Calculations on ordered Sn<sub>0.4</sub>Ge<sub>0.6</sub>Se<sub>0.2</sub>Te<sub>0.8</sub> [R3m, no. 160] with LDA (remark: doubtful: it includes the strain energy of another functional's geometry) yield an energy of formation of -0.2 eV per atom.

With r2SCAN, we obtain for the Ir-Ni-Cu-Ag compound Ir<sub>2</sub>Ni<sub>12</sub>CuAg [Cmmm, no. 65] an energy of formation of 0.1 eV per atom.

Calculations on hafnium zirconium nitride (HfZr<sub>2</sub>N<sub>3</sub>) [P2<sub>1</sub>/m, no. 11] with TPSS (remark: doubtful: it includes the strain energy of another functional's geometry) yield an energy of formation of -1.9 eV per atom.

With PBEsol, we obtain for chalcopyrite AlAgS<sub>2</sub> [I-42d, no. 122] an energy of formation of -0.8 eV per atom.

With HSE06, we obtain for ordered Pt<sub>3</sub>Si<sub>0.25</sub>Ge<sub>0.75</sub> [P-42m, no. 111] an energy of formation of -0.5 eV per atom.

With PET-OMat-S (machine-learned potential), we obtain for the Pd-Ag-Bi compound Pd<sub>6</sub>Ag<sub>5</sub>Bi [Cmmm, no. 65] an energy of formation of -0.1 eV per atom.

Calculations on ZrSiO<sub>4</sub> [Pmn2<sub>1</sub>, no. 31] with PBEsol yield an energy of formation of -2.9 eV per atom. As measured, ZrSiO4 (zircon, I41/amd) has a formation enthalpy of -2035.5 kJ/mol (298 K, drop solution calorimetry).

With HSE06+D3(BJ), we obtain for a 2D slab of SnTiSe<sub>2</sub>Te<sub>2</sub> [P2/m, no. 10] (1L) (remark: doubtful: it includes the strain energy of another functional's geometry) an energy of formation of -0.4 eV per atom.

Calculations on the Zr-Ti-Au compound Zr<sub>2</sub>TiAu [P4/mmm, no. 123] with HSE06 (remark: doubtful: it includes the strain energy of another functional's geometry) yield an energy of formation of -0.3 eV per atom.

With PBEsol+D3(BJ), we obtain for CdZn2S2Te [P3m1] (remark: doubtful: it includes the strain energy of another functional's geometry) an energy of formation of -0.6 eV per atom.

Calculations on TiNiSb [F-43m] with PBEsol yield an energy of formation of -0.5 eV per atom.

Calculations on ordered In<sub>0.4</sub>Ga<sub>0.2</sub>Al<sub>0.4</sub>As [Imm2, no. 44] with PET-OMAD-S (machine-learned potential) yield an energy of formation of -0.3 eV per atom.

With WC, we obtain for RbCaCl3 [P4/mbm] an energy of formation of -2.5 eV per atom.

With r2SCAN, we obtain for plumboselite (Pb<sub>3</sub>SeO<sub>5</sub>) (remark: doubtful: it includes the strain energy of another functional's geometry) an energy of formation of -1.2 eV per atom.

Calculations on titanium molybdenum gallium carbide (TiMo<sub>3</sub>Ga<sub>2</sub>C<sub>2</sub>) [P3m1, no. 156] with PET-MAD-S 1.6 (machine-learned potential) yield an energy of formation of -0.4 eV per atom.

With PET-OMat-S (machine-learned potential), we obtain for Sc<sub>4</sub>CSe<sub>3</sub> [I4/mmm, no. 139] an energy of formation of -1.3 eV per atom.

Calculations on the La-Pt-Ni-In compound La<sub>2</sub>Pt<sub>3</sub>NiIn<sub>2</sub> [P3m1, no. 156] with BEEF-vdW (remark: doubtful: it includes the strain energy of another functional's geometry) yield an energy of formation of -0.8 eV per atom.

Calculations on lutetium zirconium oxide (Lu<sub>2</sub>ZrO<sub>5</sub>) [Cmcm, no. 63] with SevenNet-l3i5 (machine-learned potential) yield an energy of formation of -3.6 eV per atom.

With LDA, we obtain for BiSrO<sub>2</sub>Cl [P2<sub>1</sub>/m, no. 11] (remark: doubtful: it includes the strain energy of another functional's geometry) an energy of formation of -2.3 eV per atom.

Calculations on potassium gold cadmium sulfide (KAuCdS<sub>2</sub>) [P2/c, no. 13] with vdW-DF-C09 yield an energy of formation of -0.8 eV per atom.

Calculations on the Ti-V-Cr-Ir compound Ti<sub>8</sub>V<sub>3</sub>CrIr<sub>4</sub> [Pm-3m, no. 221] with PBEsol yield an energy of formation of -0.6 eV per atom.

Calculations on hafnium zirconium nickel arsenide (Hf<sub>2</sub>ZrNi<sub>4</sub>As<sub>4</sub>) [I-42m, no. 121] with r2SCAN yield an energy of formation of -0.8 eV per atom.

Calculations on the Ta-Pt compound TaPt<sub>4</sub> [I4/m, no. 87] with r2SCAN+SOC (remark: doubtful: it includes the strain energy of another functional's geometry) yield an energy of formation of -0.6 eV per atom.

With OFR2, we obtain for Ga4BNP4 [Cm] (remark: doubtful: it includes the strain energy of another functional's geometry) an energy of formation of -0.3 eV per atom.

With PBEsol, we obtain for francium gold selenide (FrAuSe) [Cmcm, no. 63] an energy of formation of -0.7 eV per atom.

Calculations on the La-Ir-In compound LaIr<sub>2</sub>In<sub>2</sub> [I4/mmm, no. 139] with PET-MAD-S 1.6 (machine-learned potential) yield an energy of formation of -0.6 eV per atom.

Calculations on barium hafnium tin oxide (Ba<sub>3</sub>HfSn<sub>2</sub>O<sub>9</sub>) [P-3m1, no. 164] with HSE06 yield an energy of formation of -2.7 eV per atom.

Calculations on the Y-Al-Ir compound Y<sub>2</sub>AlIr<sub>3</sub> [R-3m, no. 166] with WC (remark: doubtful: it includes the strain energy of another functional's geometry) yield an energy of formation of -0.9 eV per atom.

With MACE-MPA-0 (machine-learned potential), we obtain for Ni3Pt5Si8Ge8 [I4/mmm] an energy of formation of -0.3 eV per atom.

With MACE-MPA-0 (machine-learned potential), we obtain for alpha-NdB<sub>3</sub>O<sub>6</sub> an energy of formation of -2.9 eV per atom.

Calculations on ytterbium silver germanide (YbAgGe) [P-62m, no. 189] with TM yield an energy of formation of -0.6 eV per atom.

With PET-OMat-S (machine-learned potential), we obtain for cobalt boride (CoB) [Pnma, no. 62] an energy of formation of -0.4 eV per atom.